{"compound": "low-density amorphous InGaZnO4 (5.53 g/cm³)", "system": "metal atom (of those within 4 Å) whose 1s level changes most at interstitial H (charge +1)", "method": "LAK ΔSCF on r2SCAN geometries", "remark": "not checked against measurements; a learned potential made the glass; without the cell's charged background, about 0.2 eV higher per unit of positive charge; some sites aren't minima in HSE06; some sites include a lasting rearrangement of the glass", "mean Zn 2p core-level binding-energy shift over 13 Zn sites (relative to the Zn mean in the defect-free film) [eV]": 0.33, "Zn 2p XPS binding-energy shift from the element's average in the defect-free film (lowest of 13 sites occupied by Zn) [eV]": -0.29, "ΔBE(Zn 2p) relative to the Zn mean in the defect-free film (max of 13 Zn sites) [eV]": 0.67}